According to DFT (r2SCAN), NiY2B10 (Pbam, #55) has an enthalpy of formation of -0.57 eV/atom.
According to DFT (r2SCAN), Ag2NdTlS3 (Pnma, #62) has an enthalpy of formation of -1.02 eV/atom.
At the r2SCAN+U level, Fe2CeGeO6 (C2/m, #12) shows an enthalpy of formation of -2.12 eV/atom.
At the DFT (r2SCAN) level, Ag2LiAsO4 (I-4, #82) shows an enthalpy of formation of -1.19 eV/atom.
At the DFT (r2SCAN) level, RuNaO3 (R-3, #148) shows an enthalpy of formation of -1.41 eV/atom.
According to r2SCAN+U, PtNiCuO4 (Imma, #74) has an enthalpy of formation of -0.87 eV/atom.
According to DFT (r2SCAN), IrK5O6 (C2/m, #12) has an enthalpy of formation of -1.35 eV/atom.
According to DFT (r2SCAN), Al12Pt7Y2 (P-6, #174) has an enthalpy of formation of -1.07 eV/atom.
According to DFT (r2SCAN), Al3Ni5 (Pbam, #55) has an enthalpy of formation of -0.56 eV/atom.
At the DFT (r2SCAN) level, Zn6ZrMg2 (P6/mmm, #191) shows an enthalpy of formation of -0.17 eV/atom.
According to r2SCAN+U, Mn7CaO12 (Im-3, #204) has an enthalpy of formation of -2.16 eV/atom.
According to r2SCAN+rVV10, NbRaFrSe4 (P21/m, #11) has an enthalpy of formation of -1.50 eV/atom.